{"formula": "Al2GaInN4", "sg": "C2/m", "case": "at 2.5 GPa", "xc": "DD-RSH-CAM", "calculated smallest direct gap [eV]": 3.979}
{"formula": "spinel magnesium orthogermanate", "xc": "TASK", "calculated smallest direct gap [eV]": 5.307, "measured": "Mg2GeO4 (spinel, Fd-3m): optical gap = 5.1 eV (film, spectroscopic ellipsometry)"}